DFT results

optB88-vdW on rev-vdW-DF2 geometries gives an ordered monolayer of the phosphonic acid C6H7O3P (R-PO(OH)2 → RPO3H* + H*, R = phenyl, H* on a surface anion) on clean monoclinic HfO2(001) (remark: this kind of calculation missed its lab check; at one density or more, includes a rearrangement of the surface; at one density or more, protons moved, so the layer isn't quite the equation's product) a preferred areal density based on per-molecule energy (2.53 versus 3.79) of 2.53 molecules/nm².
rev-vdW-DF2 gives an ordered monolayer of the thiol C11H22S (R-SH → RS* + H*, R = undec-10-enyl, H* on a surface anion) on bare Cu2O(111) surface (remark: this kind of calculation missed its lab check; a non-stoichiometric surface may be more stable; at one density or more, the molecules pull a cation off the surface, and may etch it; at one density or more, includes a rearrangement of the surface) a preferred areal density based on per-molecule energy (3.23 versus 4.84) of 3.23 molecules/nm².
BEEF-vdW on rev-vdW-DF2 geometries gives an ordered monolayer of the carboxylic acid C19H38O2 (R-COOH → RCOO* + ½ H2, R = octadecyl) on bare (110)-oriented molybdenum surface (remark: this kind of calculation missed its lab check; at one density or more, a carboxylate has bent over, and binds through its carbon too) a most stable coverage by energy per molecule (among 3.58, 4.09 and 4.77) of 3.58 molecules/nm².
r2SCAN+rVV10 on rev-vdW-DF2 geometries predicts that an ordered monolayer of the sulfonic acid C12H26O3S (R-SO3H → RSO3* + ½ H2, R = dodecyl) on bare (0001)-oriented cobalt surface (remark: this kind of calculation missed its lab check) has a most stable coverage by energy per molecule (among 3.17, 3.81 and 4.76) of 4.76 molecules/nm².
optB88-vdW on rev-vdW-DF2 geometries gives an ordered monolayer of the thiol C12H26S (R-SH → RS* + H*, R = dodecyl, H* on a surface anion) on bare rutile TiO2(110) (remark: this kind of calculation missed its lab check; sensitive to the slab's thickness; at one density or more, not every molecule is bonded to the surface; at one density or more, protons moved, so the layer isn't quite the equation's product) a most stable coverage by energy per molecule (among 2.61, 3.49 and 5.23) of 3.49 molecules/nm².
r2SCAN+rVV10 on rev-vdW-DF2 geometries predicts that an ordered monolayer of the carboxylic acid C12H24O3 (R-COOH → RCOO* + H*, R = 11-hydroxyundecyl, H* on a surface anion) on clean monoclinic WO3(001) (remark: this kind of calculation missed its lab check; at one density or more, protons moved, so the layer isn't quite the equation's product) has a preferred areal density based on per-molecule energy (1.84 versus 3.69) of 3.69 molecules/nm².
BEEF-vdW on rev-vdW-DF2 geometries predicts that an ordered monolayer of the phosphonic acid C4H11O3P (R-PO(OH)2 → RPO3H* + ½ H2, R = butyl) on bare (111)-oriented silver surface (remark: this kind of calculation missed its lab check) has a most stable coverage by energy per molecule (among 3.47, 3.97 and 4.63) of 3.97 molecules/nm².
rev-vdW-DF2 gives an ordered monolayer of the sulfonic acid C4H10O3S (R-SO3H → RSO3* + H*, R = butyl, H* on a surface anion) on bare α-Al2O3(0001) (remark: this kind of calculation missed its lab check) a most stable coverage by energy per molecule (among 2.56, 3.41 and 5.11) of 2.56 molecules/nm².
rev-vdW-DF2 gives an ordered monolayer of the silanetriol C12H12O3Si (O-H* + R-Si(OH)3 → O-Si(OH)2R* + H2O, R = biphenyl-4-yl) on β-Si3N4(0001) surface bearing 6.0 OH and 6.0 NH per square nanometer (remark: this kind of calculation missed its lab check; the silanes aren't cross-linked) a preferred areal density based on per-molecule energy (2 versus 4) of 2.00 molecules/nm².
r2SCAN+rVV10 on rev-vdW-DF2 geometries gives an ordered monolayer of the phosphonic acid C6H7O3P (R-PO(OH)2 → RPO3* + H2, R = phenyl) on bare Ru(0001) (remark: this kind of calculation missed its lab check) a most stable coverage by energy per molecule (among 3.17, 3.97 and 4.54) of 3.97 molecules/nm².
rev-vdW-DF2 predicts that an ordered monolayer of the silanetriol C11H26O4Si (O-H* + R-Si(OH)3 → O-Si(OH)2R* + H2O, R = 11-hydroxyundecyl) on hydroxylated α-quartz SiO2(0001) (9.7 geminal silanols/nm²) (remark: this kind of calculation missed its lab check; the silanes aren't cross-linked; at one density or more, includes a rearrangement of the surface) has a preferred areal density based on per-molecule energy (3.25 versus 4.87) of 4.87 molecules/nm².
optB88-vdW on rev-vdW-DF2 geometries gives an ordered monolayer of the amine C12H27N (R-NH2 → RNH2*, R = dodecyl) on bare TiN(100) surface (remark: this kind of calculation missed its lab check) a most stable coverage by energy per molecule (among 3.2, 3.74 and 4.48) of 3.20 molecules/nm².
BEEF-vdW on rev-vdW-DF2 geometries gives an ordered monolayer of the carboxylic acid C9H18O2 (R-COOH → RCOO* + ½ H2, R = octyl) on bare (111)-oriented gold surface (remark: this kind of calculation missed its lab check; without the herringbone reconstruction) a most stable coverage by energy per molecule (among 3.92, 4.58 and 5.49) of 4.58 molecules/nm².
r2SCAN+rVV10 on rev-vdW-DF2 geometries predicts that an ordered monolayer of the carboxylic acid C13H10O2 (R-COOH → RCOO* + ½ H2, R = biphenyl-4-yl) on bare (111)-oriented copper surface (remark: this kind of calculation missed its lab check) has a most stable coverage by energy per molecule (among 3.64, 4.55 and 5.21) of 4.55 molecules/nm².
optB88-vdW on rev-vdW-DF2 geometries predicts that an ordered monolayer of the phosphonic acid C8H19O3P (R-PO(OH)2 → RPO3H* + ½ H2, R = octyl) on bare (110)-oriented tantalum surface (remark: this kind of calculation missed its lab check) has a most stable coverage by energy per molecule (among 3.72, 4.35 and 5.21) of 4.35 molecules/nm².
r2SCAN+rVV10 on rev-vdW-DF2 geometries gives an ordered monolayer of the alcohol C12H26O (R-OH → RO* + ½ H2, R = dodecyl) on bare (110)-oriented tungsten surface (remark: this kind of calculation missed its lab check) a most stable coverage by energy per molecule (among 3.54, 4.04 and 4.72) of 3.54 molecules/nm².